Calculated properties

With hybrid DFT (HSE06), we obtain for a N monovacancy neighboring Ca replacing Al (VN–CaAl) in wurtzite AlN (space group P63mc, hexagonal) (charge +1, spin 1/2, about Cs symmetry, nucleus: Al with 3 N at 1.82 to 1.85 Å, with the most spin, mean of 2 alike) (remark: the isotropic part lacks core polarization) an a_iso(²⁷Al) of 84.4 MHz and a ²⁷Al anisotropic hyperfine constant b (A∥ = a + 2b) of 16.3 MHz.
Calculations on Bi on Al's site in α-Al2O3 (space group R-3c) (charge -1, spin 1/2, about C3 symmetry, nucleus: Al with 6 O at 1.88 to 1.99 Å, 3.2 Å from the atom with the most spin) with DD-PBE0 on HSE06 geometries (remark: the isotropic part lacks core polarization) yield an a_iso(²⁷Al) of -1.68 MHz and a ²⁷Al anisotropic hyperfine constant b (A∥ = a + 2b) of 2.08 MHz.